Calculated properties

Calculations on a C atom (in C4H10Al; bonded to 3 H and C; 3.9 Å above the adsorbate-free surface's top heavy atom) of reacted AlEt3 (split into C4H10Al (on Mo) and C2H5 (on Mo)) on clean Mo(110) surface (θ = 0.89 nm⁻²) with r2SCAN ΔSCF on r2SCAN+rVV10 geometries (remark: not checked against measurements; other products may be lower) yield a core-level C 1s binding-energy shift (relative to C bonded to 3 H and C in gaseous AlEt3, after adding the adsorbate-free surface's work function) of -1.24 eV, an initial-state part of the C 1s shift (relative to C bonded to 3 H and C in gaseous AlEt3, after adding the adsorbate-free surface's work function) of 0.63 eV and a final-state (screening) part of the C 1s shift (relative to C bonded to 3 H and C in gaseous AlEt3, after adding the adsorbate-free surface's work function) of -1.87 eV.

With r2SCAN ΔSCF on r2SCAN+rVV10 geometries, we obtain for a C atom (bonded to 3 H and C; 0.2 Å above the adsorbate-free surface's top heavy atom; one of 2 alike) of intact adsorbed InEt3 on bare amorphous InGaZnO4 (coverage 0.86 per nm²) (remark: not checked against measurements; one small patch, and a learned potential made the glass; at best metastable, as a reacted form is lower) a core-level C 1s binding-energy shift (relative to C bonded to 3 H and C in gaseous InEt3) of -0.11 eV, an initial-state part of the C 1s shift (relative to C bonded to 3 H and C in gaseous InEt3) of 1.21 eV and a final-state (screening) part of the C 1s shift (relative to C bonded to 3 H and C in gaseous InEt3) of -1.32 eV.

With HSE06 ΔSCF on r2SCAN+rVV10 geometries, we obtain for a C atom (bonded to 3 H and O) of intact adsorbed Hf(MeCp)2Me(OMe) on hydroxylated (-111) surface of monoclinic HfO2 with 2.3 terminal and 2.3 bridging OH groups per nm² (θ = 0.76 nm⁻²) (remark: not checked against measurements) a core-level C 1s binding-energy shift (relative to C bonded to 3 H and O in gaseous Hf(MeCp)2Me(OMe)) of -0.53 eV.

Calculations on a C atom (in CH3AlCl; bonded to 3 H and Al) of reacted AlMe2Cl (split into CH3AlCl (on O) and CH3 (on Si)) on dried amorphous SiO2 surface with strained, exposed Si and a free OH density of 1.4 nm⁻² (θ = 0.69 nm⁻²) with r2SCAN ΔSCF on r2SCAN+rVV10 geometries (remark: not checked against measurements; one small patch, and a learned potential made the glass; the surface is metastable, as it has a lower form; other products may be lower) yield a core-level C 1s binding-energy shift (relative to C bonded to 3 H and Al in gaseous AlMe2Cl) of 0.11 eV, an initial-state part of the C 1s shift (relative to C bonded to 3 H and Al in gaseous AlMe2Cl) of 0.81 eV and a final-state (screening) part of the C 1s shift (relative to C bonded to 3 H and Al in gaseous AlMe2Cl) of -0.70 eV.